DFT results

[r2SCAN] TaMo3 in P-1: lattice constant a = 3.186 Å, lattice constant b = 4.492 Å, lattice constant c = 9.429 Å
[r2SCAN+D3(BJ)] SnSSe in #186, sulfur-site antimony, 1 out of 8: lattice constant a = 3.761 Å, lattice constant c = 12.29 Å, mean distance from the doped site to its 3 nearest neighbours = 2.902 Å, change in volume per atom = 2.116 %
[r2SCAN] Ti₃C₂N in #71: lattice constant a = 3.036 Å, lattice constant b = 4.288 Å, lattice constant c = 9.121 Å, density = 5.080 g/cm³, mean distance to the nearest neighbour = 2.141 Å, shortest distance between two atoms = 2.140 Å
[r2SCAN] Zr₃CoGe₂ in #62: lattice constant a = 10.71 Å, lattice constant b = 3.893 Å, lattice constant c = 10.54 Å, density = 7.218 g/cm³, mean distance to the nearest neighbour = 2.525 Å, shortest distance between two atoms = 2.379 Å
[r2SCAN] CdHg₄Zn₂Te₇ in #44, tellurium-site antimony (site 3 of 7), 1 out of 14: lattice constant a = 4.494 Å, lattice constant b = 4.516 Å, lattice constant c = 45.84 Å, mean distance from the doped site to its 4 nearest neighbours = 2.756 Å, change in volume per atom = -0.400 %
[r2SCAN] Cd₃Zn₂S₂Se₃ in #160: lattice constant a = 4.113 Å, lattice constant c = 51.06 Å
[HSE06] SrY2F8 in C2, O substituting for F (site 3 of 4), 1 in 24: lattice constant a = 13.17 Å, lattice constant b = 4.240 Å, lattice constant c = 5.598 Å, mean distance from the doped site to its 2 nearest neighbours = 2.317 Å, change in volume per atom = 0.469 %
[r2SCAN+D3(BJ)] GaGeSe in C2/m: lattice constant a = 6.687 Å, lattice constant b = 3.867 Å, lattice constant c = 11.39 Å, density = 5.090 g/cm³, mean distance to the nearest neighbour = 2.432 Å, mean distance from Ga to its 4 nearest neighbours = 2.468 Å
[r2SCAN] δ-Pd2Al3 in P-3m1, Pb substituting for Pd, 5.56% Pb: lattice constant a = 4.259 Å, lattice constant c = 5.175 Å, mean distance from the doped site to its 11 nearest neighbours = 2.900 Å, change in volume per atom = 2.263 %
[PBEsol] MnCo₃Ga₂ in #123: lattice constant a = 2.845 Å, lattice constant c = 8.414 Å, density = 9.051 g/cm³, mean distance to the nearest neighbour = 2.445 Å, mean distance from Mn to its 8 nearest neighbours = 2.432 Å
[r2SCAN] NiAl₃ (nickel trialuminide) in #47, aluminum-site gallium (next to 10 Al and 2 Ni), 1 out of 24: lattice constant a = 2.765 Å, lattice constant b = 3.597 Å, lattice constant c = 5.539 Å, mean distance from the doped site to its 12 nearest neighbours = 2.745 Å, change in volume per atom = 0.038 %
[r2SCAN] SiGe₂N₄ in #11, germanium-site indium (site 2 of 2), 1 out of 8: lattice constant a = 8.021 Å, lattice constant b = 3.048 Å, lattice constant c = 7.954 Å, mean distance from the doped site to its 4 nearest neighbours = 2.038 Å, change in volume per atom = 3.589 %